Simulation summary

a 5-atom W cluster on α-cristobalite SiO2(101) with 4.9 F per nm², lowest form found, unreacted with the surface; PBEsol (remark: the same calculation in r2SCAN+rVV10 missed its lab check; rests on an intact structure that is metastable against reacting with the surface); average adatom–adatom binding energy per atom of the cluster, isolated-adatom reference (positive = attractive): 5.23 eV; energy per atom relative to the bulk metal: 3.83 eV; cohesive energy per atom of the adsorbed cluster, including its bonding to the surface, vs. free atoms (positive = bound): 5.31 eV; energy cost of dividing into two surface-bound clusters with 3 and 2 atoms: 7.67 eV
4-atom Cu cluster on TiN(111), with a full layer of O in the places of the next N, and H on one O in three, lowest form found, unreacted with the surface; r2SCAN+rVV10 (remark: this method missed its lab check; the intact adatom is only metastable; an idealized termination); average adatom–adatom binding energy per atom of the cluster, isolated-adatom reference (positive = attractive): 1.15 eV; E_detach (one atom to an isolated adatom): 1.34 eV
Ag_6 supported on CH3-passivated Si(111), every top-layer Si atom capped by a single CH3, lowest form found, unreacted with the surface; PBEsol (remark: the same calculation in r2SCAN+rVV10 missed its lab check); average adatom–adatom binding energy per atom of the cluster, isolated-adatom reference (positive = attractive): 1.56 eV; energy per atom relative to the bulk metal: 1.39 eV; cohesive energy per atom of the adsorbed cluster, including its bonding to the surface, vs. free atoms (positive = bound): 1.70 eV; energy cost of dividing into two surface-bound clusters with 4 and 2 atoms: 2.07 eV; energy cost of dividing into two surface-bound clusters with 3 and 3 atoms: 3.15 eV
Ir6 cluster adsorbed on monolayer MoS2, lowest form found, unreacted with the surface; r2SCAN+rVV10 (remark: this method missed its lab check); average adatom–adatom binding energy per atom of the cluster, isolated-adatom reference (positive = attractive): 1.64 eV; E_detach (one atom to an isolated adatom): 2.24 eV; energy per atom relative to the bulk metal: 2.75 eV; cohesive energy per atom of the adsorbed cluster, including its bonding to the surface, vs. free atoms (positive = bound): 4.83 eV
2-atom Sb cluster on the bare α-Al2O3(0001) surface, lowest form found, unreacted with the surface; PBEsol (remark: the same calculation in r2SCAN+rVV10 missed its lab check; the flat form isn't level); average adatom–adatom binding energy per atom of the cluster, isolated-adatom reference (positive = attractive): 1.18 eV; E_detach (one atom to an isolated adatom): 2.37 eV; cohesive energy per atom of the adsorbed cluster, including its bonding to the surface, vs. free atoms (positive = bound): 2.35 eV
platinum cluster containing 4 atoms, supported on ruthenium(0001), lowest form found, unreacted with the surface; PBEsol (remark: the same calculation in r2SCAN+rVV10 missed its lab check; a larger cell may hold a lower, longer shape); average adatom–adatom binding energy per atom of the cluster, isolated-adatom reference (positive = attractive): 0.32 eV; E_detach (one atom to an isolated adatom): 0.34 eV; energy per atom relative to the bulk metal: 0.26 eV; energy cost of dividing into two surface-bound clusters with 2 and 2 atoms: 0.67 eV
4-atom Ag cluster on a θ-TaN(0001) slab whose next N plane is replaced entirely by NH, lowest form found, unreacted with the surface; PBEsol (remark: the same calculation in r2SCAN+rVV10 missed its lab check; a larger cell may hold a lower, longer shape; an idealized termination); average adatom–adatom binding energy per atom of the cluster, isolated-adatom reference (positive = attractive): 1.09 eV; E_detach (one atom to an isolated adatom): 1.33 eV; energy per atom relative to the bulk metal: 1.49 eV; cohesive energy per atom of the adsorbed cluster, including its bonding to the surface, vs. free atoms (positive = bound): 1.60 eV; energy cost of dividing into two surface-bound clusters with 2 and 2 atoms: 1.11 eV